Calculated properties

Within SG4, a calcium atom occupying a palladium lattice site in Ta-Pd compound TaPd [P4/nmm] (1/16 substitution) is found to have an energy of substitution of 3.26 eV. Within r2SCAN+rVV10, neutral antisite yttrium on the cobalt sublattice in Mg-Y-Co compound Mg$_{3}$Y$_{2}$Co$_{2}$ [Cmmm] (simulation box of 35 atoms) is found to have a density of states within about 0.4 eV of the Fermi energy of 0.637 states/eV per atom, a degree of spin polarisation around E$_{F}$ of -8.64 %, a total spin moment per cell of 6.928 Bohr magnetons and a maximum spin magnetic moment on a single atom of 1.504 Bohr magnetons. Within TPSSh, neutral antisite tungsten on the molybdenum sublattice in Sn$_{2}$WMo$_{2}$S$_{10}$ (tin tungsten molybdenum sulfide) [P1] (simulation box of 30 atoms) is found to have a calculated largest E$_{g}$ near the Fermi energy of 0.816 eV and a calculated energy gap between occupied and unoccupied states of 0.816 eV. the Zr-Co-Ru-Sn compound Zr$_{6}$CoRu$_{3}$Sn$_{6}$ [P-6] was studied in PBEsol, where its density of states within about 0.4 eV of the Fermi energy equals 0.517 states/eV per atom and its ΔH$_{mix}$ relative to Zr$_{3}$Co$_{2}$Sn$_{3}$ (P-62m) and Zr$_{3}$Ru$_{2}$Sn$_{3}$ (P-62m) equals 3.654 meV per atom. Within r2SCAN+SOC, the (001) surface of In-Al compound InAl$_{8}$ [I4/mmm] (8.0 Å slab) is found to have a workfunction of 4.32 eV. Within r2SCAN+D3(BJ), Na substituting for Ag in AgNCO [Cmcm] (25% Na) is found to have a cell parameter a of 3.747 angstrom, a lattice constant b of 10.55 angstrom, a length of lattice vector c of 6.011 angstrom, an average of the 2 shortest interatomic distances from the doping site of 2.311 angstrom and a relative change in mean atomic volume of 0.998 %. A copper atom occupying a palladium lattice site (next to 8 Pd and 4 W) in W-Pd compound WPd$_{7}$ [I4/mmm] (Cu doping level: 14.3%) was studied in HSE06, where its density of states within about 0.4 eV of the Fermi energy equals 0.645 states/eV per atom. A (001) film of KMnO4 (about 11 Å thick) was studied in HISS, where its electron affinity equals 5.59 eV. Within PBEsol, a cadmium atom occupying an aluminum lattice site in Hf$_{3}$AlN (hafnium aluminum nitride) [Cmcm] (1/6 substitution) is found to have a density of states within about 0.4 eV of the Fermi energy of 0.525 states/eV per atom. Within HSE06, a scandium atom occupying a niobium lattice site in B-niobium(V) oxide (1/8 substitution) is found to have a cell parameter a of 12.88 angstrom, a lattice constant b of 4.964 angstrom, a length of lattice vector c of 5.605 angstrom, an average of the 6 shortest interatomic distances from the doping site of 2.095 angstrom and a relative change in mean atomic volume of 3.300 %. A neutral Ar interstitial in HfTiI6 [P-31m] (24-atom cell) was studied in HSE06 (remark: doubtful: the cells may differ in a second way, such as a distortion that only some of them made, so their differences needn't come from the stated change), where its total spin moment per cell equals 6 Bohr magnetons and its maximum spin magnetic moment on a single atom equals 1.560 Bohr magnetons. C6 Hf6 Mo1 N2 Ti1 [Imm2] was studied in PBEsol+DMFT, where its largest long-lived d-shell local moment in the paramagnetic state equals 0.191 Bohr magnetons, its largest instantaneous d-electron local moment equals 1.746 Bohr magnetons and its quasiparticle mass renormalization equals 1.071.